Computed values

We ran r2SCAN on a neutral O monovacancy (site 3 of 4) in Mg<sub>4</sub>GeSiO<sub>8</sub> in P3m1, No. 156 (supercell size: 28 atoms) and found that its largest displacement of a host atom is 0.132 Å. When Na substituting for Mg in MgGaAlO4 in Imma (1 in 4) is calculated with PET-OMat-S (machine-learned potential), the ΔE<sub>sub</sub> is 4.45 eV. When KSbSe<sub>2</sub> in P2/c, No. 13 is calculated with r2SCAN, the electron effective mass is 0.40 mₑ. We ran PBE on Zr2GaBi in Amm2 and found that its electronic density of states near the Fermi level (within about 0.2 eV) is 0.363 states/eV per atom and its Fermi velocity averaged over the Fermi surface is 3.733 10⁵ m/s. When the (11-20) surface plane of In<sub>2</sub>GaSb<sub>3</sub> in P3m1, No. 156 (6.8 Å thin film) is calculated with AM05 (remark: doubtful: it includes the strain energy of another functional's geometry), the surface energy σ is 0.44 J/m^2. When ordered In<sub>0.5</sub>Ga<sub>0.5</sub>Sb in P3m1, No. 156 is calculated with LDA, the bulk elastic modulus is 50 GPa. We ran PBE on the (100) surface of Pd2InSb in Pmma (5.3 Å film) and found that its work function φ is 4.33 eV. We ran r2SCAN on a (10-10) film of AgTiGe (about 12 Å thick (on the ordered crystal's own axes), with Pd for the outermost Ag) (remark: doubtful) and found that its work function φ is 3.83 eV. We ran HSE06@PBE on a neutral S-on-Si antisite in tetragonal SiS2 in I-42d (24-atom cell) and found that its calculated widest DOS gap near the Fermi level E<sub>F</sub> is 1.391 eV and its calculated ε(lowest unoccupied) − ε(highest occupied) is 1.391 eV. When Mn4CoNiCu2Sb4 in I-42m is calculated with PBEsol, the mass density is 7.741 g/cc, the average nearest-neighbour interatomic distance is 2.521 Å, the length of lattice vector a is 5.872 Å, the lattice parameter c is 11.84 Å, the average nearest-neighbor distance around Co (CN = 8) is 2.507 Å and the average nearest-neighbor distance around Ni (CN = 8) is 2.533 Å. We ran PET-MAD-S 1.6 (machine-learned potential) on a neutral Sn monovacancy (6-fold site) in Pt<sub>2</sub>Sn<sub>3</sub> in P6<sub>3</sub>/mmc, No. 194 (30-atom host supercell, Pt-rich regime) and found that its formation energy E<sub>f</sub> is 0.88 eV. We ran PBE+D3(BJ) on substitutional Sb on the Se site (site 2 of 3) in In<sub>3</sub>GaSe<sub>3</sub>S in P3m1, No. 156 (ε<sub>biaxial</sub> = -1.5%, strain plane (0001) in the ordered-cell basis, Sb doping level 16.7%) and found that its length of lattice vector a is 3.867 Å, its lattice parameter c is 16.77 Å, its average nearest-neighbor distance at the 3-coordinate dopant site is 2.754 Å and its atomic volume change ΔΩ/Ω<sub>0</sub> is 1.033 %.